First-principles data

When O6 Ru1 Sr2 Ti1 in P4/mmm is calculated with PET-OMat-S (machine-learned potential), the volume is 12.3 Å³ per atom.

We ran DFT-r2SCAN on GaAlAsP in I212121 and found that its transverse speed of sound in a polycrystal is 3.604 km/s and its elastic Debye temperature is 427.8 K.